Computed values

the gas-phase dissociative electron attachment e⁻ + TiCpH3 → TiCpH2⁻ + H was studied in PBE0-D3(BJ)//ωB97X-D3(BJ) (remark: not checked against measurements), where its 0 K thermochemical limit for the reaction equals 1.29 eV.
The reaction O-H* + Ru(EtCp)2 → O-Ru(EtCp)* + EtCpH (Ru(EtCp)2 = bis(ethylcyclopentadienyl)ruthenium) at a full inhibitor layer of (dimethylamino)trimethylsilane (bound by SiMe3(NMe2) + H* → SiC3H9* + C2H7N; 3.9 per nm²), less one molecule per cell, on amorphous Ta₂O₅ surface bearing 4.7 OH groups per nm² (A = 1.27 nm² per cell) was studied in optB88-vdW//r²SCAN+rVV10 (remark: not checked against measurements; crowded by its periodic images; one patch of a glass that a learned potential made; the slab has a lower form), where its E_a from the adsorbed state equals 2.48 eV.
A C atom (in C2H5Al; bonded to 2 H, C and Al) of reacted AlEt3 (split into C2H5Al (on W) and 2 × C2H5 (on W)) on clean (110) surface of tungsten (0.88 nm⁻² coverage) was studied in PBEsol ΔSCF on r²SCAN+rVV10 geometries (remark: not checked against measurements; other products may be lower; a charge-transfer final state, so the main line may lie higher), where its core-level C 1s binding-energy shift (relative to C bonded to 2 H, C and Al in gaseous AlEt3, after adding the adsorbate-free surface's work function) equals -0.74 eV.
Within RPBE//r²SCAN+rVV10, the etch step *ReF5 + *F → ReF6(g) (the Re is an adatom, and takes F from the terrace) on Re(0001) with 3.8 F/nm² on the terrace (surface area of 1.05 nm² per cell) (remark: not checked against measurements; a higher saddle may lie on the way; the open-shell product is less sure) is found to have a largest cumulative energy rise from any state to a later one on the reaction and desorption pathway of 1.10 eV.